Within SCAN, AgInSn intermetallic (F4̄3m, cubic) is found to have a formation energy per atom of 0.1 eV atom⁻¹.